In-Ga-Zn oxide (amorphous, 4:1:1 metal atomic ratio), 12 non-hydroxyl O atoms (those within 4 Å of the defect) at interstitial H (charge -1; as a hydroxyl; nearest metals Zn at 2.4 Å, In at 2.6 Å, In at 2.7 Å, In at 3.0 Å and In at 3.3 Å) by DFT (r2SCAN) (remark: not checked against measurements; a learned potential made the glass; metals trap two of the electrons, and in HSE06 such forms are almost never as stable as charge +1; includes a lasting rearrangement of the glass; without the cell's charged background, about 0.2 eV higher per unit of positive charge) → initial-state ⟨EB(defect) − EB(no defect)⟩ for the O 1s level of the same atoms 0.05 eV
GaN, Cd(Ga)-Ga(i) complex, charge +1, spin 1/2, about Cs symmetry, nucleus: N with 4 Ga at 1.94 to 1.95 Å, 4.88 Å from the atom with the most spin by PBEsol on HSE06 geometries (remark: this charge is never the stable one; the sign means little, as η is near 1) → CQ(¹⁴N) 0.17 MHz
amorphous Rh65Ti35 (a-Rh65Ti35), prepared by melt quenching, static atoms by PBEsol + Kubo-Greenwood (remark: the same calculation in r2SCAN missed its lab check on glasses; one sample is partly crystalline; a learned potential made the glass) → residual resistivity 164 μΩ cm
gaseous LaCp2(SH), name: bis(cyclopentadienyl)(sulfanyl)lanthanum by ωB97M-V//ωB97X-D3(BJ) (remark: not checked against measurements) → VIE 8.49 eV, adiabatic ionization potential 7.81 eV, EA_v 0.37 eV, electron affinity E(optimized neutral) − E(optimized anion) 0.51 eV, vertical electron detachment energy of the anion 0.52 eV
solid Pb(C9H16NS2)2 (C9H16NS2 has SMILES CCN(C(=S)[S-])C1CCCCC1), molecular crystal, space group P-1, 2 formula units per primitive cell by rev-vdW-DF2 (remark: this method missed its lab check on differences between like compounds; melting and decomposition are ignored; this method overstates metal-organics' vapor pressures, on average over tenfold; this functional's sublimation energies depend on the pseudopotentials) → base-10 logarithm of the vapor pressure in Pa at 25 °C -15.2, base-10 logarithm of the vapor pressure in Pa at 275 °C 0.5, base-10 logarithm of the vapor pressure in Pa at 325 °C 2.0, base-10 logarithm of the vapor pressure in Pa at 375 °C 3.3, solid–vapour equilibrium temperature at 1 Torr 602 K
Sc/F co-substituted tetragonal Hf0.5Zr0.5O2 of space group P42/nmc, with Sc on 3.12% of cation sites and F on 1.56% of anion sites, fully relaxed, single Zr16Hf15ScO63F SQS by hybrid DFT (HSE06) (remark: not checked against measurements) → average high-frequency dielectric constant ε∞ 4.56
HfZrO4 (space group Pc), F(O)-Y(Zr) complex, polar orthorhombic phase, Hf and Zr in alternate (001) planes, charge +1, spin 1/2, on the O site with 1 Hf and 2 Zr at a mean 2.11 Å, about C1 symmetry, nucleus: Y with 1 F at 2.20 Å and 6 O at 2.20 to 2.37 Å, part of the defect, 2.37 Å from the atom with the most spin by r2SCAN on HSE06 geometries (remark: a lower, rearranged state exists) → spin-up minus spin-down electron count in the atom's Voronoi cell -0.002 electrons
isolated Ti adatom on Pd(111) at an A step (square microfacet) by r2SCAN+rVV10 (remark: the adatom is metastable, as it's lower once it enters or rearranges the surface; the slab's magnetism may be an artefact) → energy at the lower step edge relative to the terrace -1.157 eV
MgO, Pd diffusing interstitially, path: the lowest for long-range travel, charge +2 by DFT-PBEsol (remark: not checked against measurements) → minimum eigenvalue of ΔPij = Pij(saddle) − ⟨Pij(ground state)⟩, averaged over orientations, P being the elastic dipole tensor (positive for expansion) -6.3 eV, second-largest eigenvalue of the migration dipole tensor P_sad − ⟨Pgs⟩, ground state averaged over its orientations, positive sign for dilation 0.2 eV, largest principal value of the saddle-point elastic dipole tensor relative to the orientationally averaged ground-state dipole tensor (positive for lattice expansion) 4.5 eV
gas-phase abstraction channel Ru(cymene)(chd) + CH3 → Ru(cyclo[C(CH(CH3)2)CHCHC(CH2)CHCH])(chd) + CH4, chd: 1,3-cyclohexadiene, cymene: p-cymene by ωB97X-D3(BJ) → Hirshfeld atomic charge of ruthenium in product 1 0.33 e, C-H distance (new bond, second product) 1.10 angstrom, BO_Mayer(C–H) of the new bond in product 2 1.00, charge on the carbon centre in the second product by Hirshfeld partitioning -0.17 e
clean wurtzite ZnO(10-10) surface, etch step *ZnF + HF(g) → *ZnF-F + H (on 1 O), where F is shared with Zn (HF splitting its H-F bond; once the site has reacted with 1 HF), in-plane cell area of 1.34 nm² by transition-state theory on RPBE//r2SCAN+rVV10 (remark: not checked against measurements; a barrierless path may exist; a higher saddle may lie on the way; a lower path may exist) → log10 of the forward rate per vacant site (s⁻¹) from the gas at a reactant partial pressure of 1 Torr and 600 °C 2.7, log10(k/s⁻¹) for barrier crossing from the adsorbed state at 25 °C 2.1, log10(k/s⁻¹) for barrier crossing from the adsorbed state at 250 °C 6.7, log10(k/s⁻¹) for barrier crossing from the adsorbed state at 600 °C 9.2
formation of Al(CH3)2* and Cl* from Al(CH3)2Cl* on the Al/Ni-terminated NiAl(110) slab with CH3 preadsorbed at a surface density of 7.5 nm⁻², A = 0.94 nm² by harmonic transition-state theory on rev-vdW-DF2 (remark: this method missed its lab check on clean surfaces' barriers; an adsorbed state may be short-lived; the layer has a lower arrangement that the search missed; the barrier may be far too high, as the path may not begin at the reactant's lowest pose; the layer rearranges into a higher form than its reference, and a lower one may exist) → log10 kf(200 °C) in s⁻¹ 1.3, log10 kf(300 °C) in s⁻¹ 2.8, log10 kf(400 °C) in s⁻¹ 3.8
BiSbTe3 (space group P2/m), interstitial W, an ordered alloy, with the pure elements as reservoirs by hybrid DFT (HSE06) (remark: an unsure finite-size correction; a lower state may be missing; a hybrid suits this metal reservoir poorly; not checked against measurements) → energy of defect formation with the Fermi level at the gap centre 2.61 eV, lowest-formation-energy charge state at midgap 3 e, formation energy (charge +3, Fermi level at VBM) 1.66 eV, formation energy (charge +2, Fermi level at VBM) 2.06 eV, formation energy (charge 0, Fermi level at VBM) 2.97 eV
amorphous In-Ga-Zn oxide (In:Ga:Zn = 2:1:1), Zn atom (neighbours O at 1.98, 2.02, 2.06 and 2.19 Å; H at 1.85 Å; nearest metal Ga at 2.87 Å; 1.75 Å from the defect) at an O vacancy holding two H (charge 0; as two H on metals; the missing O was bonded to 1 In, 2 Ga and 1 Zn; nearest metals Ga at 1.7 Å, Zn at 1.8 Å, In at 2.2 Å, Ga at 3.1 Å and In at 3.7 Å) by r2SCAN ΔSCF (remark: not checked against measurements; a learned potential made the glass) → ΔBE(Zn 2p) relative to the Zn mean in the defect-free film 0.34 eV
a-Ga2O3, O atom (bonded to 3 Ga; 3.09 Å from the defect) at an O vacancy with one H 2.5 Å away (charge -1; as H on metal; the missing O was bonded to 3 Ga; the metals nearest to the vacant site are Ga at 1.1 Å, Ga at 1.6 Å, Ga at 2.5 Å, Ga at 3.1 Å and Ga at 3.4 Å) by HSE06 on r2SCAN geometries (remark: such values missed their lab check; a learned potential made the glass; metals trap two of the electrons) → C_Q (e²qQ/h) of ¹⁷O 5.90 MHz
amorphous In-Ga oxide (In:Ga = 1:5), H atom (of a hydroxyl; nearest O at 0.979 and 1.74 Å; its O has Ga at 1.93 Å (which has 4 O), In at 2.16 Å (6 O)) at interstitial H (charge -1; as a hydroxyl; nearest metals In at 2.5 Å, Ga at 2.6 Å, Ga at 2.6 Å, In at 3.0 Å and Ga at 3.2 Å) by HSE06 on r2SCAN geometries (remark: such values missed their lab check, which had only other elements; a learned potential made the glass; metals trap two of the electrons, and in HSE06 such forms are almost never as stable as charge +1) → C_Q (e²qQ/h) of ²H 0.246 MHz, EFG asymmetry parameter η 0.08
SnF4(s) (space group I4/mmm), etch reaction SnF4(s) + 4 HI(g) → SnI4(g) + 4 HF(g) by r2SCAN+rVV10 → overall reaction energy per atom removed -0.40 eV
Si2Cl6/Si-terminated NbSi2(10-12) with an I precoverage of 5.2 nm⁻², A = 1.53 nm² by optB88-vdW//rev-vdW-DF2 (remark: the same calculation in rev-vdW-DF2 missed its lab check on clean surfaces) → adsorption energy, with more negative values meaning stronger binding -0.78 eV, weakening of adsorption relative to the clean surface (positive if weaker) -0.11 eV
diamond cubic Si (space group Fd-3m), Au on Si's site next to In on Si's site, charge +1, spin 1/2, about Cs symmetry, nucleus: Si with 3 Si at 2.33 to 2.37 Å and 1 Au at 2.43 Å, 4.15 Å from the atom with the most spin, mean of 2 alike by hybrid DFT (HSE06) (remark: rough, as it's sensitive to the k-mesh; the isotropic part lacks core polarization) → ²⁹Si HFC Axx (principal value of smallest magnitude) -4.07 MHz, ²⁹Si hyperfine parameter A2 (principal values ordered by magnitude) -5.22 MHz, largest-magnitude principal value of the ²⁹Si hyperfine tensor -31.8 MHz
clean Cu2O(111) slab, surface Cu atom (bonded to O, and to O of the adsorbate; 0.6 Å below the adsorbate-free surface's top heavy atom) beside reacted MeSO3H (split into CH3O3S (on Cu) and H (on O)), adsorbed at a surface density of 0.81 × 10¹⁴ per cm² by r2SCAN ΔSCF on r2SCAN+rVV10 geometries (remark: its lab check passed, but had no case like this; another termination may be more stable; the surface is metastable, as it has a lower form; includes a rearrangement of the slab; its calibration, in a metal, may not carry over; other products may be lower; less sure for a transition metal in a compound) → BE(Cu 2p3/2) relative to E_vac of the surface prior to adsorption (single-line experimental calibration) 937.61 eV
SiMe3(NMe2) adsorbed on bare amorphous HfO2, molecularly adsorbed at 0.84 per nm² by rev-vdW-DF2//r2SCAN+rVV10 (remark: not checked against measurements; one small patch, and a learned potential made the glass) → Ead (negative values indicate attraction to the surface) -1.54 eV
cubic MgZn7Se8 (space group F-43m), Si(Se) defect, ordered alloy, 16e, Zn×4 at 2.47 Å on average by DFT (r2SCAN) → r_min(Si–Zn), charge state q = -1 2.32 angstrom, off-center displacement of Si (charge state -1) 0.07 angstrom, r_min(Si–Zn), charge state q = -2 2.29 angstrom, off-center displacement of Si (charge state -2) 0.02 angstrom
AlN(10-10) slab with a single H adsorbed on every top-layer N and a single NH2 on every top-layer Al, band of the antisymmetric N-C stretch of CH3 bonded to N (the higher in wavenumber of 2 such; 2 modes per cell) at the reacting site after the step N-H* + Hf(NMe2)4 → N-Hf(NMe2)3* + HNMe2, simulation cell of 0.9 nm² by rev-vdW-DF2 (remark: the product may have lower forms) → intensity-weighted harmonic frequency ΣI_iω_i/ΣI_i 1146 cm⁻¹
solid C7H20BNOSi (SMILES [BH3-][N+]1([Si](C)(C)C)CCOCC1), P21/c molecular crystal with 4 formula units in the primitive unit cell by rev-vdW-DF2 (remark: this method missed its lab check on differences between like compounds; melting and decomposition are ignored; this functional's sublimation energies depend on the pseudopotentials) → base-10 logarithm of the vapor pressure in Pa at 25 °C -2.0, base-10 logarithm of the vapor pressure in Pa at 75 °C 0.6, base-10 logarithm of the vapor pressure in Pa at 125 °C 2.5, base-10 logarithm of the vapor pressure in Pa at 175 °C 4.0, solid–vapour equilibrium temperature at 1 Torr 387 K
thermal ALD cycle CoH(PF3)4 → purge → SiHCl3 → purge → H2 → purge for CoSi2 on the Co/Si-terminated (110) surface of CoSi2, doses: 10 Pa for 2 s then 100 Pa for 10 s then 100 Pa for 10 s, with 5 s purges by a mean-field microkinetic model on RPBE//rev-vdW-DF2 (worse than guessing on published processes) (remark: this model missed its lab check; growth from the precursor alone may be false; some by-products' volatility is assumed; etching; that may be false, as this functional puts deposition too far uphill; etching may be this functional's error) → net Co loading per cycle at T = 400 °C -0.20 atoms/nm², net Si loading per cycle at T = 400 °C -0.39 atoms/nm²
amorphous SiO2 with 4.1 F per nm², etch step (*O)SiF3 + *Si-F → *O-*Si + SiF4(g), where the two that stay were already bonded before the step (SiF4 leaving, with a neighbour's F; once the site has reacted with 1 HF), at the Si that starts bonded to F at 1.56, F at 1.57, F at 1.57 and O at 1.61 Å, whose 1.61 Å bond breaks, 1.45 nm² cell by rev-vdW-DF2//r2SCAN+rVV10 (remark: r2SCAN+rVV10 missed its lab check on barriers; one patch of a glass that a learned potential made; one site of one small amorphous model; the products lie above the transition state; the saddle covers only part of the step; the saddle may be that of another motion; the surface is metastable, as it has a lower form) → Ea 2.68 eV, overall activation energy (maximum energy rise from any state to any later state, desorption included) 2.99 eV
In-Ga-Zn oxide (amorphous, 1:3:2 metal atomic ratio), Ga atom (bonded to 5 O; 3.63 Å from the defect) at interstitial H (charge -1; as a hydroxyl; nearest metals Ga at 2.3 Å, Zn at 2.5 Å, Zn at 3.0 Å, In at 3.2 Å and Zn at 3.4 Å) by DFT (r2SCAN) (remark: such values missed their lab check; a learned potential made the glass; metals trap two of the electrons, and in HSE06 such forms are almost never as stable as charge +1) → C_Q(⁷¹Ga) -20.2 MHz, EFG asymmetry parameter η 0.45
Si0.5Ge0.5(001)-(2×1) at the Si in-plane lattice parameter (ε = −2.0%), otherwise clean, reaction SiH2CH3* → SiH2* + CH3* (decomposition of an adsorbed fragment; the group's CH3 moves to a surface Si atom that is two bonds from its site, and its Si atom bonds to a surface Ge atom that is two bonds from its site) at the two atoms of one dimer (Si-SiH2CH3 and Si-H), surface supercell of 2.36 nm² by r2SCAN+rVV10 (remark: one random arrangement of the alloy; the reference surface relaxed to a lower form) → ZPE contribution to the activation energy -0.04 eV
a rearranged form of bare C54-TiSi2(001), after adsorbing 0.6 N per nm², 1.57 nm² cell by r2SCAN+rVV10 (remark: a rebuilt layer, which a real surface needn't reach; from a provisional projection) → mean ICOHP of the intact back bonds to Si, Ti before the modification (surface Si bonded to 1 N of the added atoms) -2.20 eV, mean ICOHP of the intact back bonds to Si, Ti after the modification (surface Si bonded to 1 N of the added atoms) -2.11 eV
GaP, Zn(Ga)-V(P) complex, charge +1, spin 1/2, about C3v symmetry, nucleus: Ga with 4 P at 2.36 to 2.39 Å, 3.7 Å from the atom with the most spin, mean of 3 alike by hybrid DFT (HSE06) (remark: this charge is never the stable one; the isotropic part lacks core polarization) → gallium-69 contact hyperfine constant 23.4 MHz, dipolar hyperfine coupling T(⁶⁹Ga) (A∥ = A_iso + 2T) 2.02 MHz
oxygen vacancy in amorphous indium–titanium oxide (In:Ti atomic ratio 5:1), averaged over sites by HISS (remark: a learned potential made the glass; leaves out levels buried in the valence band, so may be too shallow; some of its traps are shallow in r2SCAN, and may ionise in a larger cell) → occupied defect Kohn–Sham eigenvalue relative to the CBM, charge 0 -1.58 eV
cubic Y2O3, Cl(O) defect, charge 0, spin 1/2, about C1 symmetry, nucleus: O with 4 Y at 2.23 to 2.29 Å, 3.87 Å from the atom with the most spin by hybrid DFT (HSE06) → ¹⁷O hyperfine coupling (Axx + Ayy + Azz)/3 -13.5 MHz, anisotropic ¹⁷O hyperfine coupling constant b (A∥ = a + 2b) -2.58 MHz, ¹⁷O NQCC -0.58 MHz, EFG asymmetry parameter η 0.41, spin-up minus spin-down electron count in the atom's Voronoi cell 0.050 electrons, spin-up minus spin-down s occupation in the atom's PAW sphere 0.002 electrons